We ran GGA-PBE on the In$_2$YN$_3$ (001) surface (Immm) (t$_{film}$ = 10.0 Å) and found that its E$_{surf}$ is 1.88 J m-2.

When the MoNbAs$_2$ (100) surface (Imm2) (t$_{film}$ = 8.3 Å) is calculated with PET-OMat-S (machine-learned potential), the E$_{surf}$ is 1.65 J m-2.

We ran SCAN on the rock salt CdS (001) surface (Fm$\bar{3}$m) (t$_{film}$ = 16.2 Å) (remark: doubtful: it includes the strain energy of another functional's geometry) and found that its E$_{surf}$ is 0.35 J m-2.

We ran GGA-PBEsol on the AlAuTe$_2$ (11$\bar{2}$0) surface (R3m) (t$_{film}$ = 8.9 Å) and found that its E$_{surf}$ is 0.08 J m-2.

We ran GGA-PBEsol on the Al (001) surface (t$_{film}$ = 10.0 Å) (remark: doubtful: it includes the strain energy of another functional's geometry) and found that its E$_{surf}$ is 1.04 J m-2. Experiment gives Al (Fm-3m) a mean surface energy of 0.98 J/m².

When the ordered Na$_{1.5}$Li$_{1.5}$Bi (11$\bar{2}$0) surface (P$\bar{6}$m2) (t$_{film}$ = 13.0 Å) is calculated with GGA-PBE, the E$_{surf}$ is 0.30 J m-2.

We ran Stillinger-Weber (force field) on the (11-20) surface of Cd2ZnS3 (P3m1) (8.1 Å film) and found that its E$_{surf}$ is 0.97 J m-2.

When the CO$_2$ (0001) surface (P3$_2$21) (t$_{film}$ = 6.1 Å) is calculated with GGA-PBEsol, the E$_{surf}$ is -0.72 J m-2.

We ran GGA-PBEsol on the IrTiSi$_2$ (010) surface (Pmc2$_1$) (t$_{film}$ = 9.3 Å) and found that its E$_{surf}$ is 1.84 J m-2.

We ran MACE-MPA-0 (machine-learned potential) on the ZnCdMg$_2$O$_4$ (110) surface (P4mm) (t$_{film}$ = 6.6 Å) and found that its E$_{surf}$ is 0.59 J m-2.

When the (001) surface of marcasite FeS2 (Pnnm) (5.1 Å film) is calculated with PET-OMat-S (machine-learned potential), the E$_{surf}$ is 1.16 J m-2.

When the (100) surface of InAl2Sb3 (Imm2) (4.4 Å film) is calculated with PBEsol+D3(BJ) (remark: doubtful: it includes the strain energy of another functional's geometry), the E$_{surf}$ is 0.71 J m-2.

We ran GGA-PBE on the Sn$_2$CuAu (11$\bar{2}$0) surface (P$\bar{3}$m1) (t$_{film}$ = 4.3 Å) and found that its E$_{surf}$ is 0.61 J m-2.

We ran PET-MAD-S 1.6 (machine-learned potential) on the ordered Cd$_{0.5}$Hg$_{0.5}$Te (11$\bar{2}$0) surface (P3m1) (t$_{film}$ = 6.9 Å) and found that its E$_{surf}$ is 0.22 J m-2.

We ran PET-OMat-S (machine-learned potential) on the CoFeB$_2$ (100) surface (Pmn2$_1$) (t$_{film}$ = 9.0 Å) and found that its E$_{surf}$ is 2.98 J m-2.

When the scheelite-type MoSrO$_4$ (001) surface (t$_{film}$ = 6.1 Å) is calculated with PET-OMat-S (machine-learned potential), the E$_{surf}$ is 0.35 J m-2.

We ran GGA-PBE on the AgAu (010) surface (Pmmn) (t$_{film}$ = 8.1 Å) (remark: doubtful: it includes the strain energy of another functional's geometry) and found that its E$_{surf}$ is 0.80 J m-2.

We ran PET-OMat-S (machine-learned potential) on the CuNiCoMo (100) surface (I$\bar{4}$m2) (t$_{film}$ = 3.6 Å) and found that its E$_{surf}$ is 2.07 J m-2.

We ran WC on the NiPd$_2$Co (110) surface (Pmm2) (t$_{film}$ = 6.4 Å) (remark: doubtful: it includes the strain energy of another functional's geometry) and found that its E$_{surf}$ is 2.02 J m-2.

When the C54 TiGe$_2$ (100) surface (t$_{film}$ = 6.2 Å) is calculated with DFT-LDA, the E$_{surf}$ is 1.95 J m-2.

When the rock salt MgS (001) surface (Fm$\bar{3}$m) (t$_{film}$ = 12.9 Å) is calculated with MS2 (remark: doubtful: it includes the strain energy of another functional's geometry), the E$_{surf}$ is 0.48 J m-2.

When the (110) surface of Pt3Cu (Pmmm) (9.0 Å film) is calculated with MACE-MPA-0 (machine-learned potential), the E$_{surf}$ is 1.50 J m-2.

When the BeGePAs (11$\bar{2}$0) surface (R3m) (t$_{film}$ = 5.7 Å) is calculated with DFT-LDA (remark: doubtful: it includes the strain energy of another functional's geometry), the E$_{surf}$ is 1.03 J m-2.

We ran EAM (force field) on the (010) surface of W5Mo (Cmmm) (4.5 Å film) and found that its E$_{surf}$ is 2.49 J m-2.

We ran GGA-PBEsol on the TaBiTe$_4$ (100) surface (Pmn2$_1$) (t$_{film}$ = 7.8 Å) and found that its E$_{surf}$ is 0.29 J m-2.

When the (110) surface of BN (F-43m) (3.8 Å film) is calculated with MACE-MPA-0 (machine-learned potential), the E$_{surf}$ is 2.44 J m-2.

When the (11-20) surface of PbZnSSe (P3m1) (5.9 Å film) is calculated with GGA-PBEsol (remark: doubtful: it includes the strain energy of another functional's geometry), the E$_{surf}$ is 0.36 J m-2.

We ran GGA-PBE on the hexagonal TaSi$_2$ (0001) surface (t$_{film}$ = 4.4 Å) and found that its E$_{surf}$ is 2.14 J m-2.

When the LuYO$_3$ (11$\bar{2}$0) surface (P3m1) (t$_{film}$ = 7.3 Å) is calculated with MACE-MPA-0 (machine-learned potential), the E$_{surf}$ is 1.36 J m-2.

When the InAgTe$_2$ (11$\bar{2}$0) surface (R3m) (t$_{film}$ = 4.6 Å) is calculated with GGA-PBEsol, the E$_{surf}$ is 0.21 J m-2.

When the (110) surface of B2 TiZn (Pm-3m) (13.1 Å film) is calculated with DFT-LDA (remark: doubtful: it includes the strain energy of another functional's geometry), the E$_{surf}$ is 2.26 J m-2.

We ran optB88-vdW on the NiVSi (110) surface (F$\bar{4}$3m) (t$_{film}$ = 9.7 Å) (remark: doubtful: it includes the strain energy of another functional's geometry) and found that its E$_{surf}$ is 2.04 J m-2.